Simulation summary

When a Ga atom (bonded to 4 O; 3.18 Å from the defect) at interstitial H (charge +1; as a hydroxyl; nearest metals Zn at 2.6 Å, Ga at 2.7 Å, In at 2.7 Å, Zn at 2.7 Å and Zn at 2.8 Å) in amorphous InGaZnO$_{4}$ quenched at 270 K/ps is calculated with r2SCAN (remark: such values missed their lab check; a learned potential made the glass), the gallium-71 quadrupolar coupling C_Q is -6.6 MHz and the electric field gradient asymmetry parameter is 0.69.
When a Ga atom (bonded to 4 O at 1.80 to 1.94 Å) in amorphous Ga2O3 (defect-free, quenched sample 1) is calculated with HSE06 on r2SCAN geometries (remark: such values missed their lab check; a learned potential made the glass), the gallium-71 quadrupolar coupling C_Q is -13.0 MHz.
When a Ga atom (bonded to 4 O at 1.81 to 1.91 Å) (the lower in coupling of 2 such) in amorphous mixed oxide of indium, gallium and zinc in the atomic proportions 1:3:2 (quenched, defect-free, sample ID 5) is calculated with r2SCAN with semicore states (remark: such values missed their lab check; a learned potential made the glass), the gallium-71 quadrupolar coupling C_Q is -22.6 MHz.